Simulation summary

We ran revTPSS on Sr2HgGe (Pm-3m) (remark: doubtful) and found that its energy relative to the Fm-3m order is 52.62 meV/atom.